Computed values

[r2SCAN-L] Zn2Al3 intermetallic [R-3m, #166]: density of electronic states g(E) within roughly 0.2 eV on either side of the Fermi level = 0.341 states/eV per atom
[v2-sregTM] B2 RhAl: density of electronic states g(E) within roughly 0.2 eV on either side of the Fermi level = 0.274 states/eV per atom, average band velocity magnitude at E_F = 5.593 10⁵ m/s
[rVV10] SnSTe [P63mc, #186]: density of electronic states g(E) within roughly 0.2 eV on either side of the Fermi level = 0.402 states/eV per atom
[DFT (PBEsol)] Ga2AlAsSb2 [I-4m2, #119], -3% [110] uniaxial strain, lateral dimensions fixed: density of electronic states g(E) within roughly 0.2 eV on either side of the Fermi level = 0.359 states/eV per atom, ΔE vs. the undeformed cell = 8.372 meV per atom, uniaxial stress σ (positive in tension) = -4.197 GPa
[HLE17] TaAgCu2 [I4/mmm], on the lattice of TaRuCu2: density of electronic states g(E) within roughly 0.2 eV on either side of the Fermi level = 1.176 states/eV per atom, average band velocity magnitude at E_F = 2.471 10⁵ m/s
[SOGGA] lanthanum nickel silicide LaNi2Si [Pmmn, #59]: density of electronic states g(E) within roughly 0.2 eV on either side of the Fermi level = 0.955 states/eV per atom
[OFR2] TaNb4 intermetallic [R-3m, #166]: density of electronic states g(E) within roughly 0.2 eV on either side of the Fermi level = 1.421 states/eV per atom
[HSE06 hybrid DFT] manganese aluminum silicide MnAl2Si [P63/mmc, #194]: density of electronic states g(E) within roughly 0.2 eV on either side of the Fermi level = 0.299 states/eV per atom, shear modulus (VRH average) = 95.75 GPa, polycrystalline Young's modulus (Hill) = 239.3 GPa, C11 = 324.6 GPa, C12 = 148.1 GPa, C13 = 60.71 GPa
[LDA (VWN)] InSn intermetallic [P63/mmc, #194]: density of electronic states g(E) within roughly 0.2 eV on either side of the Fermi level = 0.522 states/eV per atom
[r2SCAN meta-GGA] NbRh2Zn intermetallic [I4/mmm, #139]: density of electronic states g(E) within roughly 0.2 eV on either side of the Fermi level = 0.351 states/eV per atom, average band velocity magnitude at E_F = 5.924 10⁵ m/s
[SG4] aluminum germanide Al5Ge [Cmmm, #65]: density of electronic states g(E) within roughly 0.2 eV on either side of the Fermi level = 0.409 states/eV per atom
[DFT (PBEsol)] MoRh2Al intermetallic [P4/mmm, #123]: density of electronic states g(E) within roughly 0.2 eV on either side of the Fermi level = 0.377 states/eV per atom, average band velocity magnitude at E_F = 5.237 10⁵ m/s, shear modulus (VRH average) = 143.5 GPa, polycrystalline Young's modulus (Hill) = 361.9 GPa, C11 = 478.6 GPa, C12 = 101.8 GPa